First-principles data

Al-doped Σ5 (001) twist grain boundary of bcc Mo, Mo-site substitution, solute areal density 2.01 nm⁻² | r2SCAN + Landauer transport (remark: this method missed its lab check on pure metals' clean boundaries; may not be converged) | impurity-induced excess boundary resistance (resistance × area) 0.070 fΩ m² | RA product 1.19 fΩ m² | ⟨R⟩, average electron reflection probability 59.5 % | area-normalized Landauer conductance 0.5002 ×10¹⁵ S/m²